First-principles data

| Compound | Case | Functional | Remark | Electron barrier (interface that the polarization points away from) [eV] | Electron barrier (interface that the polarization points toward) [eV] | Hole barrier (interface that the polarization points away from) [eV] | Hole barrier (interface that the polarization points toward) [eV] |
|---|---|---|---|---|---|---|---|
| MFM capacitor at 0 V (ferroelectric: Pca21 Hf$_{0.5}$Zr$_{0.5}$O$_2$ (111), both electrodes: Pt (111)) | 6 cation planes thick, ordered alloy, fcc Pt strained to fit the film, abrupt single-domain model, polarization counted from cubic fluorite, with Nb in place of all the outermost cations and 1/2 O added for each outermost cation at its top interface, polarized away from the top interface | TASK on r²SCAN+rVV10 geometries | the same calculation in HSE06 missed its lab check; an electrode reconstructed | 2.29 | 2.86 | 2.99 | 2.43 |
| zero-bias MIM junction of FE HfO$_2$(001) (Pca2_1) with Mo(110) on both sides | t = 10 cation planes, Mo (bcc) strained to film, abrupt, single-domain, P relative to Fm-3m fluorite | TASK on r²SCAN+rVV10 geometries | the same calculation in HSE06 missed its lab check | 2.39 | 2.86 | 3.46 | 2.98 |
| orthorhombic (Pca2_1) Hf$_{0.5}$Zr$_{0.5}$O$_2$(001) ferroelectric capacitor with Ti-terminated TiN(111) electrodes at zero bias | 8 cation planes thick, ordered alloy, rock-salt TiN strained to fit the film, abrupt single-domain model, polarization counted from cubic fluorite, with Zr in place of all the outermost cations at its top interface, polarized toward the top interface | r²SCAN+rVV10 | the same calculation in HSE06 missed its lab check; electrons in the film probably pin an interface's barrier | 0.85 | 0.34 | 3.75 | 4.25 |
| Al(001)/P4mm-BaTiO$_3$(001)/Al(001) junction in short circuit | 16 cation planes thick, ending in TiO2 below and BaO above, fcc Al strained to fit the film, started as one domain, polarized away from the top interface | PBEsol on r²SCAN+rVV10 geometries | the same calculation in HSE06 missed its lab check; an electrode reconstructed; carriers spilled into the film in r2SCAN+rVV10, so barriers and fields reflect a pinned band edge, not the interface | -0.44 | -0.14 | 2.25 | 1.96 |
| shorted MIM capacitor with a wurtzite GaN(0001) dielectric and V(110) electrodes | d = 8 cation planes, bcc V strained onto the film lattice, single-domain state | r²SCAN+rVV10 | the same calculation in HSE06 missed its lab check; an interface reacted; a band edge is near the Fermi level in r2SCAN+rVV10, so carriers may spill into the film; in GaN, electron barriers came out too high and hole barriers too low | 0.01 | 1.20 | 2.28 | 1.09 |
| MFM capacitor at 0 V (ferroelectric: Pca21 ZrO$_2$ (111), both electrodes: Au (111)) | single-domain film of 6 cation layers, sharp interfaces, fcc Au electrodes strained to the film lattice, P relative to cubic fluorite | PBEsol with a finer k-mesh on r²SCAN+rVV10 geometries | the same calculation in HSE06 missed its lab check; the electrode is strained by up to 6.8%; an electrode reconstructed | 1.88 | 1.59 | 1.97 | 2.26 |
| (001)-oriented ferroelectric KNbO$_3$ film (P4mm) sandwiched between short-circuited rhodium-terminated RhAl(001) electrodes | 16 cation planes thick, ending in NbO2 below and KO above, CsCl-type RhAl strained to fit the film, abrupt single-domain model, polarized toward the top interface, reached by spontaneous reversal from the opposite polarity | LDA on r²SCAN+rVV10 geometries | the same calculation in HSE06 missed its lab check; the electrode is strained by up to 5.6%; sensitive to the k-mesh; carriers spilled into the film in r2SCAN+rVV10, so barriers and fields reflect a pinned band edge, not the interface | -0.09 | -0.23 | 1.61 | 1.75 |
| shorted MIM capacitor with a wurtzite Al$_{0.86}$B$_{0.14}$N(0001) dielectric and Ir(111) electrodes | 8-cation-layer monodomain film, zigzag-chain ordering of the minority cation, abrupt interfaces, face-centered cubic iridium strained to match | RPBE on r²SCAN+rVV10 geometries | the same calculation in HSE06 missed its lab check | 3.11 | 2.49 | 1.37 | 1.99 |
| a shorted capacitor of wurtzite AlN (0001) between Ti-ended TiN(111) electrodes | 8 cation planes thick, rock-salt TiN strained to fit the film, abrupt single-domain model, with 1/3 N removed for each outermost cation at its top interface, polarized toward the top interface | TASK on r²SCAN+rVV10 geometries | the same calculation in HSE06 missed its lab check; sensitive to spin | 2.73 | 2.63 | 3.28 | 3.38 |
| shorted thin-film capacitor of wurtzite-structured Zn$_{0.67}$Mg$_{0.33}$O(0001) with Al-terminated NiAl(001) as top and bottom electrodes | thickness 8 cation planes, zigzag-chain ordered alloy (minority cation), CsCl-type NiAl electrodes strained to the film's lattice, monodomain | PBEsol with a finer k-mesh on r²SCAN+rVV10 geometries | the same calculation in HSE06 missed its lab check; an interface reacted; sensitive to the k-mesh; carriers spilled into the film in r2SCAN+rVV10, so barriers and fields reflect a pinned band edge, not the interface | -0.71 | -0.35 | 2.32 | 1.96 |
| Pt(001)/P4mm-BaTiO$_3$(001)/Pt(001) junction in short circuit | 17 cation layers with BaO termination, fcc Pt coherently strained to the film in-plane, ideal abrupt interfaces, single domain, full Ca substitution of the outermost cation plane at the top interface, polarization directed toward the bottom interface | PBEsol with a finer k-mesh on r²SCAN+rVV10 geometries | the same calculation in HSE06 missed its lab check | 0.77 | 0.99 | 1.06 | 0.84 |
| shorted MIM capacitor with a wurtzite Al$_{0.67}$Sc$_{0.33}$N(0001) dielectric and Pt(111) electrodes | t = 8 cation planes, chain-ordered alloy with zigzag chains of the less abundant cation, fcc Pt lattice-matched to the film by strain, abrupt single-domain model, top interface with a complete Ga layer in place of the film's outermost cations, P away from the top interface | PBEsol on r²SCAN+rVV10 geometries | the same calculation in HSE06 missed its lab check | 1.33 | 1.88 | 1.53 | 0.98 |